Simulation summary

Within r2SCAN+D3(BJ), HfTaTeSSe2 (space group C2/m) is found to have an avg. distance from S to its 3 NNs of 2.504 Å and an avg. distance from Te to its 3 NNs of 2.807 Å.